Computed values

## gas-phase dissociation AuMe(PMe3) → Au(PMe3) + CH3
B2GP-PLYP-D3(BJ)//ωB97X-D3(BJ) results
remark: not checked against measurements
0 K bond dissociation energy: 3.25 eV

## gas-phase dissociation CuH(acac) → Cu(acac) + H, acac: acetylacetonato
B2GP-PLYP-D3(BJ)//ωB97X-D3(BJ) results
remark: not checked against measurements; the double hybrid and the other functionals disagree
0 K bond dissociation energy: 1.19 eV